Na2Ni3S4 (Fmmm) / r²SCAN / calculated density: 3.58 g cm⁻³ / formation energy ΔE_cp relative to the most competing phases: 9 meV per atom / cohesive energy per atom: 3.85 eV atom⁻¹
GaRuNa2H6 (#225) / a learned potential, on a structure that the potential relaxed and DFT didn't / MLIP-relaxed volume (no DFT relaxation): 9.17 Å^3/atom / MLFF formation energy E_form of the MLFF-optimised structure without DFT re-optimisation: -0.046 eV atom⁻¹ / energy relative to competing phases from a machine-learning potential, on a geometry optimized with the potential but not with DFT: 210 meV per atom